First-principles data

compound	method	work of separation [J/m²]	shortest distance across [Å]	interface dipole [eV]
PbClF(001) on tetragonal BaTiO3(100)	r2SCAN+rVV10	0.693	2.61	-0.550